DFT results

Crystal, Symmetry, Method, Computed widest gap near the Fermi level [eV], Computed gap between filled and empty levels [eV]
TaCuAg₂Te₄, No. 111, DD-PBE0, 1.847, 1.847